First-principles data

Ta₃FeRu₂ (space group Cmmm) by r²SCAN → modulus of the Fe atomic spin moment with SO coupling 2.19 μB
C₁₀H₁₈AuClCuN₄O₄ (space group C222₁) by r2SCAN+rVV10 → modulus of the Cu atomic spin moment with SO coupling 0.63 μB